Formula  Space group  Case  Theory  Remark  γ_surf [J/m^2]
Ni5Ir4  No. 139  (110) surface plane, 22.0 Å thick layer  vdW-DF2  doubtful: it includes the strain energy of another functional's geometry  2.09